Computed values

When intermetallic FeCo2Al4 in I4/mmm is calculated with DFT-r2SCAN, the ρ is 5.12 g/cm3, the signed distance to the hull of all other phases (positive above) is 90 meV/atom, the cohesive energy Ec is 4.39 eV per atom and the total DOS at the Fermi energy is 0.22 per eV per atom.